| Compound | Space group | Theory | Mean electron effective mass [electron masses] |
|---|---|---|---|
| LiTl2AlCl6 | Fm-3m | PBEsol | 0.39 |